Within r²SCAN, Cu₄HfTe₄ (space group I4̄2m) is found to have a ρ_calc of 7.055 g/cm3, a mean NN distance of 2.613 angstrom, a lattice constant a of 6.012 angstrom, a cell parameter along the c axis of 12.28 angstrom and a Hf-site bond length averaged over the 10 nearest neighbours of 2.866 angstrom.
Within r²SCAN, GeTiO4 (space group Cmmm) is found to have a ρ_calc of 5.144 g/cm3, a mean NN distance of 1.909 angstrom, a lattice constant a of 6.388 angstrom, a unit cell dimension b of 6.425 angstrom, a cell parameter along the c axis of 2.902 angstrom and a Ti-site bond length averaged over the 6 nearest neighbours of 1.953 angstrom.
AuSnSb (space group F4̄3m) was studied in r²SCAN, where its ρ_calc equals 9.276 g/cm3, its mean NN distance equals 2.941 angstrom, its lattice constant a equals 6.791 angstrom and its Au-site bond length averaged over the 8 nearest neighbours equals 2.941 angstrom.
Within r²SCAN, TiTaMoRu₃ (space group P3m1) is found to have a ρ_calc of 11.59 g/cm3, a mean NN distance of 2.624 angstrom, a lattice constant a of 4.362 angstrom, a cell parameter along the c axis of 5.460 angstrom and a Mo-site bond length averaged over the 14 nearest neighbours of 2.871 angstrom.
Sc₄NiIr₃ (space group I4/mmm) was studied in r²SCAN, where its ρ_calc equals 10.33 g/cm3, its mean NN distance equals 2.766 angstrom, its lattice constant a equals 4.481 angstrom, its cell parameter along the c axis equals 13.05 angstrom and its Ni-site bond length averaged over the 8 nearest neighbours equals 2.764 angstrom.
Within r²SCAN, Ga₂AlBi₃ (space group Pmm2) is found to have a ρ_calc of 6.829 g/cm3, a mean NN distance of 2.751 angstrom, a lattice constant a of 4.503 angstrom, a unit cell dimension b of 13.50 angstrom, a cell parameter along the c axis of 6.348 angstrom and a Bi-site bond length averaged over the 4 nearest neighbours of 2.754 angstrom.
Within r²SCAN, LaAgCdSb₂ (space group P3m1) is found to have a ρ_calc of 6.966 g/cm3, a mean NN distance of 2.924 angstrom, a lattice constant a of 4.690 angstrom, a cell parameter along the c axis of 7.542 angstrom and a Sb-site bond length averaged over the 7 nearest neighbours of 3.050 angstrom.
ZrAuCu2 (space group Pmm2) was studied in r²SCAN, where its ρ_calc equals 11.00 g/cm3, its mean NN distance equals 2.635 angstrom, its lattice constant a equals 2.942 angstrom, its unit cell dimension b equals 3.311 angstrom, its cell parameter along the c axis equals 6.435 angstrom and its Cu-site bond length averaged over the 12 nearest neighbours equals 2.758 angstrom.
Within r²SCAN, Ag4S3O3 (space group P1) is found to have a ρ_calc of 5.697 g/cm3, a mean NN distance of 2.115 angstrom, a lattice constant a of 4.194 angstrom, a unit cell dimension b of 5.941 angstrom, a cell parameter along the c axis of 7.326 angstrom and a mean bond length at the O site for 2-fold coordination of 2.028 angstrom.
Within r²SCAN, Al6P4AsSb (space group P3m1) is found to have a ρ_calc of 2.998 g/cm3, a mean NN distance of 2.411 angstrom, a lattice constant a of 3.966 angstrom, a cell parameter along the c axis of 19.62 angstrom and an Al-site bond length averaged over the 4 nearest neighbours of 2.439 angstrom.
Within HSE, GeTe₂ (germanium ditelluride) (space group P3₁21) is found to have a ρ_calc of 5.250 g/cm3, a mean NN distance of 2.609 angstrom, a lattice constant a of 6.667 angstrom, a cell parameter along the c axis of 8.082 angstrom and a Te-site bond length averaged over the 2 nearest neighbours of 2.611 angstrom.
MgBe₃O₄ (space group P6₃mc) was studied in r²SCAN, where its ρ_calc equals 2.989 g/cm3, its mean NN distance equals 1.689 angstrom, its lattice constant a equals 5.732 angstrom, its cell parameter along the c axis equals 4.504 angstrom, its mean bond length at the Be site for 4-fold coordination equals 1.679 angstrom and its mean bond length at the Mg site for 4-fold coordination equals 1.916 angstrom.
YSbSe (space group I4/mmm) was studied in GGA-PBEsol, where its ρ_calc equals 6.522 g/cm3, its mean NN distance equals 2.887 angstrom, its lattice constant a equals 4.090 angstrom, its cell parameter along the c axis equals 17.63 angstrom and its Y-site bond length averaged over the 9 nearest neighbours equals 3.121 angstrom.
Within r²SCAN, BaSr₂La₄O₉ (space group R3) is found to have a ρ_calc of 5.548 g/cm3, a mean NN distance of 2.368 angstrom, a lattice constant a of 6.253 angstrom, a cell parameter along the c axis of 26.84 angstrom, a mean bond length at the Ba site for 3-fold coordination of 2.575 angstrom and a mean bond length at the Sr site for 3-fold coordination of 2.508 angstrom.
Within r²SCAN, Ti3MoWAl (space group I4/mmm) is found to have a ρ_calc of 7.768 g/cm3, a mean NN distance of 2.712 angstrom, a lattice constant a of 4.565 angstrom, a cell parameter along the c axis of 18.48 angstrom, a mean bond length at the Mo site for 14-fold coordination of 2.924 angstrom and a mean bond length at the W site for 14-fold coordination of 2.924 angstrom.
TaRuNiZn (space group F4̄3m) was studied in r²SCAN, where its ρ_calc equals 12.20 g/cm3, its mean NN distance equals 2.618 angstrom, its lattice constant a equals 6.046 angstrom and its Ni-site bond length averaged over the 8 nearest neighbours equals 2.618 angstrom.
MgCu3B (space group Pm-3m) was studied in r²SCAN, where its ρ_calc equals 6.016 g/cm3, its mean NN distance equals 2.147 angstrom, its lattice constant a equals 3.965 angstrom and its Cu-site bond length averaged over the 2 nearest neighbours equals 1.982 angstrom.
Sc₂MnIr₂Sn (space group P3̄m1) was studied in r²SCAN, where its ρ_calc equals 10.39 g/cm3, its mean NN distance equals 2.751 angstrom, its lattice constant a equals 4.613 angstrom, its cell parameter along the c axis equals 5.621 angstrom and its Ir-site bond length averaged over the 14 nearest neighbours equals 3.035 angstrom.
Within r²SCAN, Li₂Te (dilithium telluride) (space group P6₃/mmc) is found to have a ρ_calc of 3.395 g/cm3, a mean NN distance of 2.606 angstrom, a lattice constant a of 4.456 angstrom, a cell parameter along the c axis of 8.049 angstrom and a Li-site bond length averaged over the 8 nearest neighbours of 2.852 angstrom. In the lab, Li2Te (fluorite, Fm-3m) shows a density of 3.39 g/cm³ (X-ray).
BeCu₂SnSe₂S₂ (space group C2) was studied in HSE, where its ρ_calc equals 4.924 g/cm3, its mean NN distance equals 2.246 angstrom, its lattice constant a equals 7.742 angstrom, its unit cell dimension b equals 10.72 angstrom, its cell parameter along the c axis equals 5.448 angstrom and its ∠(a, c) of the conventional cell equals 134.7 °.
Sc2Pd3Pt (space group R-3m) was studied in r²SCAN, where its ρ_calc equals 9.730 g/cm3, its mean NN distance equals 2.770 angstrom, its lattice constant a equals 5.225 angstrom, its cell parameter along the c axis equals 13.09 angstrom and its Pd-site bond length averaged over the 12 nearest neighbours equals 2.860 angstrom.
Within r²SCAN, Ba₄Sc₄As₃P (space group I4mm) is found to have a ρ_calc of 4.067 g/cm3, a mean NN distance of 2.947 angstrom, a lattice constant a of 6.123 angstrom, a cell parameter along the c axis of 21.45 angstrom, a mean bond length at the As site for 4-fold coordination of 2.775 angstrom and a mean bond length at the P site for 4-fold coordination of 2.680 angstrom.
Within r²SCAN, Cu₂CdTiS₂Se₂ (space group C2) is found to have a ρ_calc of 4.892 g/cm3, a mean NN distance of 2.351 angstrom, a lattice constant a of 12.20 angstrom, a unit cell dimension b of 5.628 angstrom, a cell parameter along the c axis of 5.639 angstrom and a ∠(a, c) of the conventional cell of 116.8 °.
Within HSE, AlTaO₄ (aluminium tantalate) (space group F4̄3m) is found to have a ρ_calc of 3.195 g/cm3, a mean NN distance of 1.760 angstrom, a lattice constant a of 8.269 angstrom and a Ta-site bond length averaged over the 4 nearest neighbours of 1.836 angstrom. In the lab, AlTaO4 (alumotantite, Pbcn) shows a density of 7.47 g/cm³.
Within r²SCAN, W₃Co (space group Pm3̄n) is found to have a ρ_calc of 17.20 g/cm3, a mean NN distance of 2.524 angstrom, a lattice constant a of 4.903 angstrom and a mean bond length at the W site for 14-fold coordination of 2.849 angstrom.
Na₄In₂PSb (space group Amm2) was studied in r²SCAN, where its ρ_calc equals 3.764 g/cm3, its mean NN distance equals 3.024 angstrom, its lattice constant a equals 5.620 angstrom, its unit cell dimension b equals 8.986 angstrom, its cell parameter along the c axis equals 8.288 angstrom and its In-site bond length averaged over the 4 nearest neighbours equals 2.887 angstrom.
Sc8Zr2ZnIn (space group I4/mmm) was studied in r²SCAN, where its ρ_calc equals 4.312 g/cm3, its mean NN distance equals 3.101 angstrom, its lattice constant a equals 4.584 angstrom, its cell parameter along the c axis equals 26.48 angstrom and its In-site bond length averaged over the 12 nearest neighbours equals 3.083 angstrom.
Within r²SCAN, In₃N₂As (space group P6₃mc) is found to have a ρ_calc of 6.427 g/cm3, a mean NN distance of 2.241 angstrom, a lattice constant a of 3.754 angstrom, a cell parameter along the c axis of 18.95 angstrom and a mean radius of the first coordination shell around the indium site of 2.225 angstrom.
Within r²SCAN, Mg2Hg5Se2Te5 (space group R3m) is found to have a ρ_calc of 6.643 g/cm3, a mean NN distance of 2.754 angstrom, a lattice constant a of 4.546 angstrom, a cell parameter along the c axis of 77.41 angstrom and a Hg-site bond length averaged over the 4 nearest neighbours of 2.803 angstrom.
LaSb2O4Br (space group P4/mmm) was studied in HSE, where its ρ_calc equals 6.328 g/cm3, its mean NN distance equals 2.370 angstrom, its lattice constant a equals 3.864 angstrom, its cell parameter along the c axis equals 9.252 angstrom and its Sb-site bond length averaged over the 4 nearest neighbours equals 2.175 angstrom.
Within r²SCAN, YGaF₆ (space group R3̄) is found to have a ρ_calc of 3.776 g/cm3, a mean NN distance of 1.924 angstrom, a lattice constant a of 5.421 angstrom, a cell parameter along the c axis of 14.13 angstrom and an Y-site bond length averaged over the 6 nearest neighbours of 2.177 angstrom.
MgHfPdIn (space group F-43m) was studied in r²SCAN, where its ρ_calc equals 9.266 g/cm3, its mean NN distance equals 2.911 angstrom, its lattice constant a equals 6.724 angstrom and its Hf-site bond length averaged over the 8 nearest neighbours equals 2.911 angstrom.